Simulation summary

We ran PBEsol on Y6BiSe5 (C2/m, #12) and found that its E_f is -1.69 eV/atom.
We ran PBEsol on Ir8Al7Co (I4/mmm, #139) (two dopants in close proximity) and found that its N(E) within ~0.4 eV of E_F is 0.412 states/eV per atom, its spin polarisation of the electronic states near the Fermi level is -49.64 %, its M_tot per cell is 4.91 μB and its largest on-site spin moment is 1.786 μB.
When P substituting for O (site 3 of 5) in MgCrO4 (C2/m) (1 in 32) is calculated with HSE06, the lattice parameter a is 10.09 Å, the unit cell dimension b is 8.927 Å, the c-axis length is 7.106 Å, the average nearest-neighbor distance at the doped site is 1.602 Å and the change in average atomic volume is 4.732 %.
We ran r2SCAN+rVV10 on the (001) surface of Fe2IrRh6 (C2/m) (19.3 Å film) and found that its N(E) within ~0.2 eV of E_F is 1.171 states/eV per atom, its spin polarisation of the electronic states near the Fermi level is 14.07 % and its largest on-site spin moment is 3.422 μB.
We ran EAM (force field) on W2Mo13 (P-1, #2) and found that its bulk modulus B_0 is 280 GPa.
We ran rVV10 on a Li-on-Hf substitution in 1T-HfS2 (P-3m1, #164) (1-in-9 replacement) and found that its substitutional energy is 5.07 eV.
We ran r2SCAN+D3(BJ) on Si substituting for Ge in MgGeAs2 (I-42d) (1 in 8) (remark: doubtful: it includes the strain energy of another functional's geometry) and found that its substitutional energy is -0.25 eV.
When neutral Rh on the Si site in IrRhCuSi (F-43m, #216) (supercell size: 32 atoms) is calculated with r2SCAN, the average outward movement of the atoms coordinating the defect site is 0.093 Å and the largest displacement of a host atom is 0.096 Å.
We ran MACE-MPA-0 (machine-learned potential) on the (100) surface of CoPt8 (I4/mmm) (4.1 Å film) and found that its surface energy per unit area is 2.05 J/m².
We ran r2SCAN on a neutral missing Ge atom (next to 3 Si and 1 Sn) in Sn2Si2CGe3 (Cmm2, #35) (supercell size: 32 atoms) and found that its average outward movement of the atoms coordinating the defect site is -0.219 Å and its largest displacement of a host atom is 0.741 Å.
We ran TPSS on the (100) facet of Pb5SSe3Te (I4mm, #107) (8.7 Å slab) (remark: doubtful: it includes the strain energy of another functional's geometry) and found that its surface energy per unit area is 0.24 J/m².
We ran PBEsol on the (101) facet of V5WRu4 (P4/mmm, #123) (11.7 Å slab) and found that its work function φ is 4.17 eV.
We ran GW (G0W0 from HSE06) on a B-on-C substitution in K2MgC2O6 (R-3m, #166) (1-in-8 replacement) and found that its calculated largest spacing between adjacent energy levels near the Fermi level is 4.811 eV.
We ran r2SCAN on Cu substituting for Fe in Zr2VFe3 (R-3m) (1 in 12) (remark: doubtful) and found that its N(E) within ~0.4 eV of E_F is 0.854 states/eV per atom, its spin polarisation of the electronic states near the Fermi level is -1.94 %, its M_tot per cell is 9.995 μB and its largest on-site spin moment is 1.960 μB.
When the (010) facet of La3RuSn (P21/m, #11) (10.9 Å slab) is calculated with EV93, the work function φ is 1.85 eV.
We ran PET-MAD-S 1.6 (machine-learned potential) on Pt6Ga8Si (R-3, #148) (remark: without LO-TO splitting) and found that its highest Γ-point phonon frequency is 309 1/cm.
We ran PBEsol on the (001) facet of Rh2ZnIn5 (P42/m, #84) (3.6 Å slab) and found that its surface energy per unit area is 1.32 J/m².
When a Ti-on-Zr substitution in ZrMoO4 (I41/amd, #141) (1-in-4 replacement) is calculated with PBEsol, the M_tot per cell is 8 μB and the largest on-site spin moment is 1.345 μB.
When BaCaCdPAs (Cmc21, #36) is calculated with PET-MAD-S 1.6 (machine-learned potential), the G_H is 29.76 GPa, the Hill Young's modulus E_H is 73.04 GPa, the ν_H is 0.227, the longitudinal sound speed in the polycrystalline material is 4.200 km s⁻¹, the polycrystalline transverse sound velocity is 2.495 km s⁻¹ and the Debye characteristic temperature from elastic data is 272.5 K.
When Y2ScC (C2/c, #15) is calculated with r2SCAN, the average distance between Y and its 2 nearest neighbours is 2.478 Å and the average distance between Sc and its 2 nearest neighbours is 2.300 Å.
When Mg5Rh4Ga2 (P-1, #2) is calculated with HSE06 (remark: doubtful: it includes the strain energy of another functional's geometry), the E_f is -0.67 eV/atom.
When NiCu15 (P-6m2, #187) is calculated with PBEsol, the N(E) within ~0.4 eV of E_F is 0.372 states/eV per atom.
We ran r2SCAN on TiMo8 (I4/mmm, #139) and found that its N(E) within ~0.2 eV of E_F is 0.493 states/eV per atom.
We ran r2SCAN+rVV10+SOC on Pb4Cd2S3Se3 (C2/m, #12) and found that its calculated energy band gap is 0.56 eV.